DFT-HSE06 predicts that interstitial O next to interstitial O in HfO2 (space group Pca21) (remark: the host may rearrange around O_i(+2)) has a binding energy (isolated defects minus complex) for O_i[0] + O_i[+2] → (O_i-O_i)[+2] of 0.39 eV.